Computed values

a C vacancy near the interface of nitrided SiO2 on the polar faces of 4H-SiC, 6.4 Å into the 4H-SiC from interface 1, the Si face, (0001), of 4H-SiC against nitrided SiO2, at a site bonded to 4 Si | DFT (r2SCAN) (remark: one site in one model; the same calculation in HSE06 missed its lab check) | transition level above valence band of 4H-SiC (+2/+1) 1.03 eV | transition level above valence band of 4H-SiC (+1/0) 1.24 eV | transition level above valence band of 4H-SiC (0/-1) 2.28 eV | transition level above valence band of 4H-SiC (-1/-2) 2.44 eV